DFT results

FeCo<sub>3</sub>Ga<sub>4</sub> in No. 123; r²SCAN, with independent particles; film extinction coefficient at 365 nm 1.96; n (film, λ = 365 nm) 2.50
PdV<sub>2</sub>S<sub>6</sub> in No. 12; r²SCAN+rVV10; magnetic moment per atom 0.00 μB/atom
Cu2WSe4 in I-42m, temperature: 600, bands: hse06, carriers: holes, doping: 19; r²SCAN's bands fitted to HSE06's (with spin-orbit coupling); SOC-included HSE06 gap of the input bands 1.98 eV
orthorhombic CrVO4 in Cmcm, temperature: 300, mass of: Cr, mass: 27.0; Boltzmann equation in r²SCAN, with Cr's mass set to 27 (remark: without scattering by spins); κ<sub>L</sub> along b at room temperature (r2SCAN, phonon BTE, modified mass for one element) 28.70 W/(m·K); c-axis lattice thermal conductivity at room temperature from the Boltzmann transport equation in r2SCAN with the atomic mass of one element altered 32.13 W/(m·K)
KCdWTe2Cl3 in R3; r²SCAN+rVV10; ρ 5.27 g/cm3; crystal binding energy relative to isolated atoms 3.54 eV per atom
LiMg6N4 in P-43m; GGA-PBEsol; atomic volume 12.2 A^3/atom
LiSbO<sub>2</sub> in No. 14; r²SCAN+rVV10; ρ 4.68 g/cm3; formation energy with respect to competing phases 13 meV per atom; crystal binding energy relative to isolated atoms 4.27 eV per atom
Zr<sub>2</sub>CoNiGeSb in No. 160; r²SCAN; ρ 7.71 g/cm3; formation energy with respect to competing phases 7 meV per atom; crystal binding energy relative to isolated atoms 5.33 eV per atom
B<sub>4</sub>O<sub>3</sub>N<sub>2</sub> in No. 15; the Bethe-Salpeter equation (on r²SCAN's bands); BSE binding energy of the lowest singlet exciton 1.114 eV; energy of the first bright exciton relative to the lowest singlet exciton 100 meV; energy spacing from the lowest singlet exciton (S<sub>1</sub>) to the first nondark one 100 meV; total oscillator strength f<sub>tot</sub> of the first bright exciton 8.90 per nm³; oscillator strength of the first bright exciton along its strongest polarization direction 26.7 per nm³; energy of the lowest singlet exciton relative to the lowest triplet 188.2 meV
Hf<sub>4</sub>IrPt<sub>3</sub>Sn<sub>4</sub> in No. 215; r²SCAN; ρ 12.78 g/cm3; formation energy with respect to competing phases -3 meV per atom; crystal binding energy relative to isolated atoms 6.24 eV per atom; density of states at the Fermi energy 0.50 per eV per atom
Rb2CdZn2GeTe6 in C2/c, (001) surface; r²SCAN; E<sub>vac</sub> − E<sub>VBM</sub> 4.47 eV
K<sub>2</sub>PdP<sub>2</sub> in No. 63; r²SCAN+rVV10; ρ 3.19 g/cm3; formation energy with respect to competing phases -64 meV per atom; crystal binding energy relative to isolated atoms 3.30 eV per atom [experiment: density = 3.142 g/cm³ (K2PdAs2 type, X-ray)]
BaZn<sub>2</sub>Sb<sub>2</sub>(111) slab in No. 62; r²SCAN+rVV10; surface energy 0.69 J/m2
ZnSc<sub>8</sub>Hf<sub>3</sub>Zr<sub>4</sub>N<sub>16</sub> in No. 160; r²SCAN; enthalpy of formation -1.99 eV per atom
Ba<sub>2</sub>HgSi in No. 225; HSE; calculated smallest direct gap 0.40 eV
Cu<sub>4</sub>Au<sub>5</sub>Al in No. 83; r²SCAN; magnetic moment per atom 0.00 μB/atom